hybrid DFT (HSE06) gives Be on Si's site next to Ti on Si's site in 4H-SiC [P63mc] (4H polytype, charge 0, spin 1, on the hexagonal site of Si and the quasi-cubic site of Si, about Cs symmetry, nucleus: Si with 4 C at 1.87 to 1.90 Å, 1.87 Å from the atom with the most spin, mean of 2 alike) (remark: rough, as it's sensitive to the k-mesh; the isotropic part lacks core polarization) a ²⁹Si isotropic hf coupling (Axx + Ayy + Azz)/3 of 12.6 MHz and a ²⁹Si dipolar hyperfine coupling T (A∥ = a_iso + 2T) of -1.31 MHz.
PBEsol on HSE06 geometries predicts that a Sn–Ni defect pair (Sn_Si–Ni_i) in diamond cubic silicon (charge +1, spin 1/2, about Cs symmetry, nucleus: Si with 4 Si at 2.34 to 2.36 Å, 4.57 Å from the atom with the most spin, mean of 2 alike) (remark: sensitive to the k-mesh; the isotropic part lacks core polarization) has a ²⁹Si isotropic hf coupling (Axx + Ayy + Azz)/3 of -1.90 MHz and a ²⁹Si dipolar hyperfine coupling T (A∥ = a_iso + 2T) of -2.23 MHz.